First-principles data

r2SCAN run on extra lead atom in CH2-bridged organosilicate glass (SiCOH) with a CH2 bridge fraction of 0.25, q = +2, average of the lowest-energy sites of the cells (remark: this method missed its lab check; the glass is a bond-switching model) finished: nearest-neighbour distance from Pb = 2.51 Å
PW6B95-D3(BJ)//ωB97X-D3(BJ) run on gas-phase ligand exchange Ru(acac)3 + BH3 → RuH(acac)2 + BH2OC(CH3)(CHC(CH3)(O)), acac: acetylacetonate (remark: not checked against measurements) finished: transition-state enthalpy (298 K, doublet, step 2 of 2) relative to infinitely separated reactants = -33.3 kJ mol⁻¹
HSE06 on r2SCAN+rVV10 geometries run on ZrO2 (orthorhombic, Pca21, polar) with 3.12% of the anions replaced by N and 3.12% by Cl, no applied stress, Zr32O60N2Cl2 supercell, polarity inversion in 32 f.u. via the lowest-energy unconstrained route found (remark: not checked against measurements) finished: ferroelectric switching barrier = 54.2 meV per formula unit
BEEF-vdW on rev-vdW-DF2 geometries run on clean (110) facet of RuO2, ordered monolayer of C6H6O (R-OH → RO* + H*, R = phenyl, H* on a surface anion) (remark: not checked against measurements; r2SCAN+rVV10's magnetism here may be an artefact; a small difference, which magnifies errors; at one density or more, without spin, though the layer may be magnetic) finished: energy change per molecule added on taking the packing density from 2.55 to 3.40 per nm² (negative if energy is released) = -0.7 eV, energy change per molecule added on taking the packing density from 3.40 to 5.10 per nm² (negative if energy is released) = -0.5 eV
r2SCAN ΔSCF run on beta-Ga2O3 (No. 12), Mg–N defect pair (MgGa–NO), charge 0, on the O site with 3 Ga at 1.84 to 1.94 Å and the Ga site with 6 O at 1.94 to 2.07 Å, atom: N with 1 O at 1.57 Å, 2 Ga at 1.93 Å and 1 Mg at 2.12 Å, part of the defect (remark: such values missed their lab check) finished: N 1s core-level binding energy shift relative to substitutional N on the O site in charge state -1 = 3.25 eV, initial-state component of the N 1s XPS chemical shift, referenced to nitrogen substituting for oxygen in the -1 charge state = 2.96 eV, core-hole screening contribution to the N 1s binding-energy shift with respect to substitutional N_O with charge -1 = 0.29 eV
r2SCAN on HSE06 geometries run on ordered Hf0.5Zr0.5O2 (No. 7), Mn atom occupying a Hf lattice site (MnHf), polar orthorhombic phase, Hf and Zr in alternate (001) planes, charge +1, spin 2, about C1 symmetry, nucleus: O with 1 Mn at 1.90 Å, 1 Hf at 2.10 Å and 1 Zr at 2.26 Å, 1.9 Å from the atom with the most spin (remark: a state with opposed spins is lower; the ground state is unsure; in a test radical the isotropic part was over 25% off the all-electron value) finished: ¹⁷O Fermi contact term = -9.38 MHz, anisotropic ¹⁷O hyperfine coupling constant b (A∥ = a + 2b) = -9.50 MHz
r2SCAN run on Ag (Fm-3m, cubic), substitutional beryllium impurity finished: partial charge on beryllium from Bader analysis = 0.75 e, local magnetic moment on Be = 0 Bohr magnetons, trace of the relaxation volume tensor = -7.1 Å³, minimum Be-Ag distance = 2.83 Å
RPBE on r2SCAN geometries run on Mo3Si (No. 223), manganese impurity atoms dissolved, Δμi ≤ 0 and vacancy E_f ≥ 0 as the only bounds on the rich limits, no limits from other compounds (remark: not checked against measurements) finished: equilibrium activation energy for diffusion by the interstitial mechanism, relative to its most stable site (Mo-rich limit) = 5.54 eV, equilibrium activation energy for diffusion by the interstitial mechanism, relative to its most stable site (Si-rich limit) = 5.65 eV